First-principles data

According to HSE03, a 2D form of SnSiCS (two layers, parallel, Sn over S) (remark: doubtful: the run may have ended in a false, metastable or unconverged electronic or spin state) has an electron affinity of 3.38 eV.
According to DFT-PBEsol, ordered FeTe0.5Se0.5S (Pm) (1 + 1 superlattice) has a density of 6.773 g/cm³, a mean distance to the nearest neighbour of 2.287 Å, a lattice constant a of 4.699 Å, a lattice constant b of 3.531 Å, a lattice constant c of 5.653 Å and a β of the conventional cell of 91.83 °.
At the rev-vdW-DF2 level, a 2D form of WSeTe (two layers, parallel, Te over Se) shows a theoretical band gap of 0.84 eV.
At the PBE+D3(BJ) level, Ba2CuO2Br (R-3m) (remark: doubtful: it includes the strain energy of another functional's geometry) shows an energy of formation of -2.08 eV/atom.